Simulation summary

## orthorhombic Ta₅Si₃ (Fmmm), cadmium incorporated on the tantalum sublattice (4-fold site), site fraction 1/20
r2SCAN+SOC results
density of states within about 0.4 eV of the Fermi level: 0.349 states/eV per atom

## hexagonal MgIrP (P6̄2m)
N12-SX results
density of states within about 0.4 eV of the Fermi level: 0.151 states/eV per atom

## Sr6AgIn (C2/m), neutral In interstitial, 32-atom cell
optB88-vdW results
density of states within about 0.4 eV of the Fermi level: 0.903 states/eV per atom

## tetragonal Ti₂Fe₂RhPtAl₂ (P4̄m2), ruthenium incorporated on the rhodium sublattice, site fraction 1/4
hybrid DFT (HSE06) results
remark: doubtful
density of states within about 0.4 eV of the Fermi level: 0.143 states/eV per atom
spin polarisation near the Fermi level: 87.07 %
net spin moment of the cell: 3 μB

## orthorhombic Ca₄Cu₃Zn (Pmm2), neutral carbon interstitial, 32-site supercell
DFT-PBEsol results
density of states within about 0.4 eV of the Fermi level: 0.578 states/eV per atom

## tetragonal Ru₂Al₃ (I4/mmm), lithium incorporated on the aluminum sublattice (next to 6 Al and 8 Ru), site fraction 1/15
DFT-PBEsol results
density of states within about 0.4 eV of the Fermi level: 0.474 states/eV per atom

## triclinic HfZrVTeSe₅ (P1)
HSE06+D3(BJ) results
density of states within about 0.4 eV of the Fermi level: 0.252 states/eV per atom
spin polarisation near the Fermi level: 39.98 %
largest spin moment on one atom: 1.753 μB

## Mn2FeAs (F-43m)
mBEEF results
remark: doubtful
density of states within about 0.4 eV of the Fermi level: 0.470 states/eV per atom
spin polarisation near the Fermi level: 83.42 %
largest spin moment on one atom: 3.040 μB

## tetragonal AuAg₂GeSe₄ (I4̄), cadmium incorporated on the silver sublattice (site 2 of 2), site fraction 1/8
hybrid DFT (HSE06) results
density of states within about 0.4 eV of the Fermi level: 0.406 states/eV per atom

## cubic HfTiMn₄ (F4̄3m), neutral antisite hafnium on the titanium sublattice, 24-site supercell
MS-B86bl results
remark: doubtful
density of states within about 0.4 eV of the Fermi level: 0.879 states/eV per atom
spin polarisation near the Fermi level: 23.78 %
net spin moment of the cell: 12.43 μB
largest spin moment on one atom: 1.099 μB

## orthorhombic Ni₅Pd₃Cu₄Sn₄ (Pmmm)
DFT-PBEsol results
density of states within about 0.4 eV of the Fermi level: 0.535 states/eV per atom
shear modulus (Hill average): 51.38 GPa
Young's modulus (Hill average): 139.8 GPa
highest zone-centre vibration of the computed cell: 227.9 cm⁻¹
energy of mixing from Pd2CuSn and Ni2CuSn in the Pmmm structure: 22.50 meV/atom
Poisson's ratio (Hill average): 0.361

## triclinic Sn₂S₃Te (P1)
DFT (r2SCAN) results
density of states within about 0.4 eV of the Fermi level: 0.148 states/eV per atom